Computed values

Within transition-state theory on optB88-vdW//r²SCAN+rVV10, tricarbonyl(trimethylenemethane)ruthenium adsorbed on a full inhibitor layer of (dimethylamino)dimethyl(octyl)silane (bound by SiMe2(nOct)(NMe2) + H* → SiC10H23* + C2H7N; 0.7 per nm²) on methylated a-SiO2 (SiOCH model) with 2.8 Si-CH3 and 1.4 OH per nm² (1.45 nm² cell, gas at 10 Pa) (remark: not checked against measurements; one patch of a glass that a learned potential made; the slab may have a lower form; with estimated vibrations) is found to have a log10 of the equilibrium fractional coverage by the intact molecule, ignoring reactions (250 °C) of -7.5. Within transition-state theory on r²SCAN+rVV10, bis(acetylacetonato)dicarbonylruthenium adsorbed on a full inhibitor layer of aniline (bound by aniline → C6H6N* + ½ H2; 1.9 per nm²), less one molecule per cell, on bare Ru(0001) (1.57 nm² cell, gas at 10 Pa) (remark: not checked against measurements; with estimated vibrations) is found to have a log10 of the equilibrium fractional coverage by the intact molecule, ignoring reactions (250 °C) of 0.0. Within transition-state theory on r²SCAN+rVV10, Mo(CO)6 adsorbed on a full inhibitor layer of thiophene (bound by thiophene → C4H4S*; 2.7 per nm²) on bare W(110) slab (1.48 nm² cell, gas at 10 Pa) (remark: not checked against measurements; with estimated vibrations) is found to have a log10 of the equilibrium fractional coverage by the intact molecule, ignoring reactions (250 °C) of -7.5. Within transition-state theory on HSE06-D3(BJ)//r²SCAN+rVV10, isopropanol adsorbed on OH-terminated amorphous HfO2 (6.7 OH nm⁻²) (1.19 nm² cell, gas at 10 Pa) (remark: not checked against measurements; one patch of a glass that a learned potential made) is found to have a log10 of the equilibrium fractional coverage by the intact molecule, ignoring reactions (250 °C) of -1.8. Within transition-state theory on rev-vdW-DF2//r²SCAN+rVV10, MoOCl4 adsorbed on TiN(111) terminated by a full O overlayer where the next N plane would sit, with one H per three O (0.93 nm² cell, gas at 10 Pa) (remark: not checked against measurements; includes a rearrangement of the surface) is found to have a log10 of the equilibrium fractional coverage by the intact molecule, ignoring reactions (250 °C) of -0.5. Within transition-state theory on r²SCAN+rVV10, MoO2Cl2 adsorbed on a full inhibitor layer of ethanol (bound by EtOH → C2H5O* + ½ H2; 5.9 per nm²) on bare Mo(110) (1.54 nm² cell, gas at 10 Pa) (remark: not checked against measurements; it binds more strongly between the inhibitors; the adsorbed precursor is ionized, so this holds only at about one per cell; with estimated vibrations) is found to have a log10 of the equilibrium fractional coverage by the intact molecule, ignoring reactions (400 °C) of -4.0. MoO2Cl2 adsorbed on a full inhibitor layer of dichlorodimethylsilane (bound by SiMe2Cl2 + H* → SiC2H6Cl* + HCl; 2.6 per nm²) on amorphous Si3N4 surface with 4.3 NH2 nm⁻² and 4.3 NH nm⁻² (1.16 nm² cell, gas at 10 Pa) was studied in transition-state theory on optB88-vdW//r²SCAN+rVV10 (remark: not checked against measurements; one patch of a glass that a learned potential made; the slab has a lower form; with estimated vibrations), where its log10 of the equilibrium fractional coverage by the intact molecule, ignoring reactions (400 °C) equals -9.0. MoCl5 adsorbed on a full inhibitor layer of methanethiol (bound by MeSH + OH* → CH3S* + H2O; 4.5 per nm²) on amorphous Al2O3 with 7.2 OH per nm² (1.11 nm² cell, gas at 10 Pa) was studied in transition-state theory on HSE06-D3(BJ)//r²SCAN+rVV10 (remark: not checked against measurements; one patch of a glass that a learned potential made; the slab has a lower form; with estimated vibrations), where its log10 of the equilibrium fractional coverage by the intact molecule, ignoring reactions (400 °C) equals -3.6.